compound & space group & case & functional & remark & result \\
\hline
MgO & Fm-3m & Pt on Mg's site, charge +2, no free-carrier scattering, 1e20 defects/cm³ & HSE06 (partly with r2SCAN force constants) + T-matrix and Boltzmann transport & the same calculation in r2SCAN missed its lab check on dopants that give free carriers & average mass-only phonon-defect scattering rate at 2 THz 12 ns⁻¹; average mass-only phonon-defect scattering rate at 3 THz 550 ns⁻¹; average mass-only phonon-defect scattering rate at 4 THz 170 ns⁻¹; average mass-only phonon-defect scattering rate at 6 THz 46 ns⁻¹; average mass-only phonon-defect scattering rate at 8 THz 26 ns⁻¹; average mass-only phonon-defect scattering rate at 12 THz 22 ns⁻¹ \\
a-InGaZnO$_{4}$ model prepared by cooling at 3 K/ps & - & O atom (bonded to 1 In, 1 Ga and 1 Zn; to 1 In, 1 Ga and 2 Zn without the defect; 2.52 Å from the defect) at an O vacancy (charge +2; the missing O was bonded to 1 In, 1 Ga and 2 Zn; nearest metals Ga at 1.9 Å, In at 2.1 Å, Zn at 2.5 Å, Zn at 2.5 Å and In at 3.7 Å) & r²SCAN & not checked against measurements; a learned potential made the glass; without the cell's charged background, about 0.2 eV higher per unit of positive charge; with the core hole its sign may differ & ΔE$_{B}$(O 1s, initial state) with respect to the pristine-film O average 0.74 eV; initial-state contribution to the O 1s binding energy shift, referenced to the same atom with no defect present 0.34 eV \\